DFT results

formula & space group & case & method & remark & result \\
\hline
ordered W$_{0.5}$Mo$_{0.5}$Te$_2$ & P2$_1$/m & Cl substitutional on Te (site 3 of 4), 1/16 substitution & PBE+D3(BJ) & - & electronic density of states near the Fermi level (within about 0.4 eV) 0.345 states/eV per atom \\
Hf2Te3S3 & - & Se substituting for S (next to 2 Hf and 2 Te) in a sheet, 8.33% Se & DFT (PBE) & doubtful & E$_{vac}$ − E$_F$ 4.66 eV \\